Simulation summary

Within ωB97M-V//ωB97X-D3(BJ), the gas-phase dissociative electron attachment e⁻ + Hmmp → (CH3)2COH + CH2OMe⁻ (rearranged) (parent molecule: 1-methoxy-2-methyl-2-propanol) (remark: not checked against measurements) is found to have a 0 K thermochemical threshold energy of 1.75 eV.

Within harmonic transition-state theory on r²SCAN+rVV10//rev-vdW-DF2, the bond scission of adsorbed SiOH that gives OH* and Si* on ruthenium (0001) (remark: the same calculation in rev-vdW-DF2 missed its lab check on barriers) is found to have a log10(kf/s⁻¹) at 200 °C of -4.0, a log10(kf/s⁻¹) at 300 °C of -1.3, a log10(kf/s⁻¹) at 400 °C of 0.6 and a log10 of the reverse rate constant in s⁻¹ at 300 °C, per site at unit coverages of 6.7.

Within HISS, Ti(i) in baddeleyite-type hafnia (total spin moment of 0 μB in the +4 charge state and 1 μB in the +3 charge state) (remark: the host also self-traps holes; such barriers missed their lab check, and real ones can be far lower) is found to have a ΔEb for hole capture, q = +3 (classical, from potential energy curves along the configuration coordinate) of 0.17 eV and a hole capture barrier from Marcus theory (initial charge state +3) of 0.14 eV.

the gas-phase silylation WOCl4 + SiHCl3 → WO(SiCl3)Cl3 + HCl was studied in ωB97M-V//ωB97X-D3(BJ) (remark: not checked against measurements), where its enthalpy of the singlet transition state relative to the separated reactants at 298 K equals 157.9 kJ/mol.

Within rev-vdW-DF2, the reaction CH3CH2CH2* → CH3CHCH2* + H* on Ni/Si-terminated NiSi(010) (axes b < a < c) (remark: this method missed its lab check) is found to have an Ea from the adsorbed reactant of 1.21 eV.

Within r²SCAN ΔSCF on r²SCAN+rVV10 geometries, a surface Zr atom (bonded to 6 O, and to N of the adsorbate; 1.8 Å below the adsorbate-free surface's top heavy atom) beside intact adsorbed aniline on hydroxylated m-ZrO2(-111) at a bridging OH coverage of 4.5 nm⁻² (surface coverage 0.75 nm⁻²) (remark: its lab check passed, but had no case like this; its calibration, in a metal, may not carry over; a bond of the surface opens; less sure for a transition metal in a compound) is found to have a Zr 3d5/2 binding energy (referenced to the vacuum level of the adsorbate-free surface, calibrated to one measured line) of 186.07 eV.

A Ga atom (bonded to 4 O; 3.31 Å from the defect) at an O vacancy (charge +2; the missing O was bonded to 1 In, 1 Ga and 1 Zn; nearest metals Ga at 2.3 Å, In at 2.5 Å, Zn at 2.7 Å, Ga at 2.7 Å and Ga at 3.2 Å) in amorphous InGaZnO4 was studied in r2SCAN (remark: not checked against measurements; a learned potential made the glass; without the cell's charged background, about 0.2 eV higher per unit of positive charge; with the core hole its sign may differ), where its initial-state Ga 1s core-level binding energy shift relative to the Ga average in the defect-free film equals 0.36 eV and its defect-induced initial-state shift in the Ga 1s binding energy of the same atom equals 0.32 eV.

The reaction AsH3 → AsH2* + H* (with the H going to the surface's O, opening one of the surface's Si-O bonds) on amorphous SiO2 with 4.1 OH per nm² (1.45 nm² cell, gas at 10 Pa) was studied in transition-state theory on HSE06-D3(BJ)//r²SCAN+rVV10 (remark: r2SCAN+rVV10 missed its lab check on sticking probabilities; one patch of a glass that a learned potential made; the product can fall back, so it assumes a further step that takes 1 s; the slab has a lower form), where its log10 of the site-normalized net reaction rate in s⁻¹ at 150 °C, with competing channels neglected equals -19.5, its log10 of the site-normalized net reaction rate in s⁻¹ at 250 °C, with competing channels neglected equals -17.6, its log10 of the site-normalized net reaction rate in s⁻¹ at 350 °C, with competing channels neglected equals -16.5 and its log10 of the site-normalized net reaction rate in s⁻¹ at 450 °C, with competing channels neglected equals -15.7.